Computed values

## rhombohedral InPdAgLa in R3m
DFT-r2SCAN results
calculated band-gap energy: 0.0 eV

## orthorhombic RhCr in Pmma
MS-B86bl results
calculated band-gap energy: 0.0 eV

## orthorhombic CdMgO2 in Pmmn, on the lattice of MgZnO2
MS-B86bl results
calculated band-gap energy: 1.9 eV

## rhombohedral Au2PtBa3As3 in R32
r2SCAN+D3(BJ) results
calculated band-gap energy: 0.0 eV

## rhombohedral IrKS2 in R3m, +3% uniaxial strain along [0001]
PBEsol+SOC results
calculated band-gap energy: 1.1 eV

## Cs2MnCl5Br in I4mm
r2SCAN0 results
calculated band-gap energy: 2.5 eV

## Ga2GeSe in I-42d
DFT-r2SCAN results
calculated band-gap energy: 0.8 eV

## orthorhombic Zn4SSe2Te in Pmm2
HISS results
calculated band-gap energy: 2.5 eV

## rhombohedral Ga3In2P3As2 in R3m, +1.5% biaxial strain in the (11-20) plane
DFT (LDA) results
calculated band-gap energy: 0.0 eV

## orthorhombic PdTeSe in Pmn2_1
DFT-HSE06 results
calculated band-gap energy: 0.0 eV

## rhombohedral arsenic, -2% uniaxial strain along [11-20]
HISS results
calculated band-gap energy: 0.0 eV
experiment: unstrained As (amorphous): band gap 1.18 eV (300 K)

## tetragonal VLuYAsO8 in I-4m2
DFT-HSE06 results
calculated band-gap energy: 5.0 eV

## orthorhombic Nb4CN in Cmmm
LDA (VWN) results
calculated band-gap energy: 0.0 eV

## cubic Na3AsSe4 in I-43m
ωB97X results
calculated band-gap energy: 6.3 eV

## tetragonal Li2ClI in I-42d, +1.5% biaxial strain in the (001) plane
PBE0 results
calculated band-gap energy: 6.2 eV

## cubic zirconium monosilicide in Fm-3m
HSEsol results
calculated band-gap energy: 0.0 eV
experiment: ZrSi (phase not stated): band gap 0 eV (metallic, no gap)